hydroxylated hexagonal La2O3(0001), with 10.0 OH per nm², adsorbed product of the step O-H* + Ta(NMe2)5 → O-Ta(NMe2)4* + HNMe2, coverage 0.83 per nm² / r²SCAN on r²SCAN+rVV10 geometries (remark: one of several forms of this termination; the surface is metastable, as it has a lower form; the product may have lower forms) / adsorption-induced vacuum level shift ΔE_vac (relative to the surface without adsorbate): 0.50 eV
(-111)-oriented monoclinic HfO2 after surface hydroxylation (2.3 × 10¹⁴ terminal and 2.3 × 10¹⁴ bridging OH groups/cm²), intact adsorbed SnCl4, coverage 0.76 per nm² / r²SCAN on r²SCAN+rVV10 geometries (remark: a bond of the surface opens) / adsorption-induced vacuum level shift ΔE_vac (relative to the surface without adsorbate): 0.48 eV
bare InAs(110), adsorbed product of the step NH3 → NH2* + H* (NH3 dissociates at a bond to H), coverage 0.64 per nm² / r²SCAN on r²SCAN+rVV10 geometries (remark: the product may have lower forms) / adsorption-induced vacuum level shift ΔE_vac (relative to the surface without adsorbate): 0.11 eV
hydroxylated anatase TiO2(001) surface (4.7 terminal OH/nm²), adsorbed product of the step O-H* + AlCl3 → O-AlCl2* + HCl, coverage 0.78 per nm² / r²SCAN on r²SCAN+rVV10 geometries (remark: the real surface's full reconstruction is left out; the product may have lower forms) / adsorption-induced vacuum level shift ΔE_vac (relative to the surface without adsorbate): 0.57 eV
Si(111), with one Cl on each top Si atom, reacted AlMe2(OiPr) (split into C4H10AlClO (with Cl from the slab, with no bond to the surface) and CH3 (on Si)), coverage 0.87 per nm² / r²SCAN on r²SCAN+rVV10 geometries (remark: other products may be lower) / adsorption-induced vacuum level shift ΔE_vac (relative to the surface without adsorbate): -0.16 eV
GaN(0001) with OH (θ = 3/4) and H2O (θ = 1/4) coadsorbed on separate top-layer Ga atoms, reacted SiMe3Cl (split into C3H10OSi (with OH from the slab, with no bond to the surface) and Cl (on Ga)), coverage 0.95 per nm² / r²SCAN on r²SCAN+rVV10 geometries (remark: the slab has an unscreened polarization field; the surface is metastable, as it has a lower form; other products may be lower) / adsorption-induced vacuum level shift ΔE_vac (relative to the surface without adsorbate): -0.23 eV
(010) β-Ga2O3 hydroxylated to 5.8 bridging and 5.8 terminal OH/nm², adsorbed product of the step OH* + MeOH → OMe* + H2O, coverage 0.73 per nm² / r²SCAN on r²SCAN+rVV10 geometries (remark: the product may have lower forms) / adsorption-induced vacuum level shift ΔE_vac (relative to the surface without adsorbate): -0.11 eV
hydroxylated monoclinic ZrO2(-111), with 4.5 bridging OH per nm², intact adsorbed WF6, coverage 0.75 per nm² / r²SCAN on r²SCAN+rVV10 geometries (remark: a bond of the surface opens) / adsorption-induced vacuum level shift ΔE_vac (relative to the surface without adsorbate): 0.91 eV